First-principles data

Calculations on monoclinic GeO6Ti2 in C2 with PBEsol (remark: without LO-TO splitting) yield an ω_max(Γ) of 953 cm-1.